orthorhombic HfSi2N4 in Imma, no. 74 by GFN1-xTB (tight binding) → mean atomic volume 9.9 A^3/atom
cubic Sc3GaSi in Pm-3m, no. 221 by PET-OMAD-S (machine-learned potential) → lowest zone-center optical phonon frequency (negative if imaginary) 19.54 cm^-1
rhombohedral NbMoS4 in R3m, no. 160 by GFN1-xTB (tight binding) (remark: without LO-TO splitting) → maximum zone-center phonon frequency (no LO-TO splitting) 393 cm^-1
tetragonal NaAgTe in P4/nmm, no. 129 by PET-OMAD-S (machine-learned potential) → formation enthalpy -0.51 eV/atom